First-principles data

LC-ωPBE-D3(BJ)/SMD//B3LYP-D4 gives Ge-F cleavage by H3PO4(aq) in Ge(OH)3-F (3 additional explicit water molecules, 1 M etchant, associative mechanism) (remark: this method missed its lab check; the change with temperature is unreliable) a log10(k_Eyring/s⁻¹) per bond at 80 °C with 1 mol/L etchant of 5.3 and a log10(k_Eyring/s⁻¹) per bond at 160 °C with 1 mol/L etchant of 4.6.
optB88-vdW//rev-vdW-DF2 gives MoNF2 adsorbed on the Mo/N-terminated (001) surface of β-Mo2N (remark: the same calculation in rev-vdW-DF2 missed its lab check) a formation energy referenced to solid Mo and gas-phase HF, NH3 and H2 of -2.58 eV.
optB88-vdW//rev-vdW-DF2 gives the reaction acac* + H2O* → Hacac* + OH* on Mo(321) (Hacac: acetylacetone (enol), acac: acetylacetonate) (remark: not checked against measurements) a reaction energy E_rxn, non-interacting separate adsorbates of -0.53 eV.
HSE predicts that wurtzite Zn0.67Mg0.33O with Ti on 2.08% of the cation sites and compensating vacancies on 2.08% of the cation sites (stress-free, one quasi-random Zn30Mg16TiO48 cell) (remark: this method missed its lab check) has a calculated E_g (counting any defect levels) of 2.95 eV.